Computed values

1. TiSnPtS6 (P3m1), +0.8% biaxial strain in the (0001) plane: ωB97X theoretical minimum vertical band gap 5.377 eV
2. trigonal Cu$_5$NiIr$_4$ (No. 156): PBEsol theoretical band gap 0.0 eV
3. C2H8CaN2O4Te2 (P21/c), at 8 GPa: r2SCAN reciprocal of the direction-averaged inverse hole effective mass 1.506 m_0
4. InS (Pnnm), -1.5% uniaxial strain along [100]: TASK theoretical band gap 2.6 eV [experiment: unstrained InS (β, orthorhombic, Pnnm): band gap = 2.07 eV (indirect)]